Calculated properties

| Compound | Space group | System | Method | ΔHf [eV/atom] | experimental value |
|---|---|---|---|---|---|
| KNaBi2Ti4O12 | Amm2 | - | DFT-r2SCAN | -2.66 | - |
| K2NiF4-type La2CoO4 | - | - | r²SCAN+U | -3.02 | - |
| Ba2CuZn | P63/mmc | - | r²SCAN+rVV10 | -0.10 | - |
| LiPd2Tl | I4/mmm | - | DFT-r2SCAN | -0.41 | - |
| rock salt tantalum(III) nitride | - | no spin | r²SCAN+rVV10 | -1.04 | TaN (hexagonal): formation enthalpy -251 kJ/mol (298 K) |
| V3GeN | Amm2 | no spin | DFT-r2SCAN | -0.81 | - |
| NiRu3 | Fm-3m | - | DFT-r2SCAN | 0.43 | - |
| NpCoGa5 | P4/mmm | - | DFT-r2SCAN | -0.40 | - |
| Sr8RhZr7O24 | P-1 | - | r²SCAN0 | -3.42 | - |
| SnNb2(CP3O12)(PO4)3 | R3 | - | r²SCANh | -2.23 | - |
| NdVO3 | Pnma | - | r²SCAN+U+rVV10 | -3.24 | - |
| HfBe2 | P6/mmm | - | DFT-r2SCAN | -0.20 | - |
| Sr2Mg(AsO4)2 | P21/c | - | DFT-r2SCAN | -2.41 | - |
| Ru2CrSn | Fm-3m | - | DFT-r2SCAN | -0.14 | - |
| Y5Ni2Te2 | Cmcm | - | DFT-r2SCAN | -0.89 | - |
| CuGa15Si16O48 | P31m | - | DFT-r2SCAN | -2.41 | - |
| LaMgNi2 | Pmma | - | DFT-r2SCAN | -0.22 | - |
| RaF2 | Fm-3m | - | DFT-r2SCAN | -4.07 | - |
| IrAl2 | Pnma | - | DFT-r2SCAN | -0.84 | - |
| Nb18Si6C5S | C2/m | no spin | DFT-r2SCAN | -0.69 | - |
| Fe13Co3 | Pm-3m | - | DFT-r2SCAN | -0.09 | - |
| Ba6GeO8 | Fm-3m | - | DFT-r2SCAN | -2.51 | - |
| LiAc2Ge3 | Fmmm | - | r²SCAN+rVV10 | -0.79 | - |
| Li8Pb3 | R-3m | - | DFT-r2SCAN | -0.40 | - |
| Bi5Nb3O15 | Pnc2 | - | r²SCAN+rVV10 | -2.13 | - |
| Y11OsF36 | P1 | - | DFT-r2SCAN | -4.17 | - |
| CaPbBi4Nb4O18 | Cm | - | DFT-HSE06 | -2.15 | - |
| Mg2ZnO3 | P-3m1 | - | DFT-r2SCAN | -2.49 | - |
| Na2ZnPtO4 | P2/m | - | DFT-HSE06 | -1.25 | - |
| GePN3 | P21 | - | DFT-HSE06 | -0.21 | - |
| MgNi3Si2 | C2/m | - | DFT-r2SCAN | -0.44 | - |
| Mo3Se4 | R-3 | - | DFT-r2SCAN | -0.60 | - |